r²SCAN gives ZrPt2Cu (Pmmn) a V/N of 16 Å^3/atom.
r²SCAN predicts that B2C2Y (I4/mcm) has a V/N of 10 Å^3/atom.
r2SCAN+rVV10 predicts that Ca2Cu3O2Cl4 (I4/mmm) has a V/N of 17 Å^3/atom.
r2SCAN+rVV10 gives Lu3Rb3S4Te2 (P-3m1) a V/N of 29 Å^3/atom.
r²SCAN predicts that CoGaMn4 (Pmn21) has a V/N of 14 Å^3/atom.
HSE06+D3 gives Ag5I6Na (P3m1) a V/N of 32 Å^3/atom.
r2SCAN+U+rVV10 gives Rb4Mn3Br12 (C2/m) a V/N of 31 Å^3/atom.
r2SCAN+rVV10 predicts that F2HfO2Zn (P2/c) has a V/N of 12 Å^3/atom.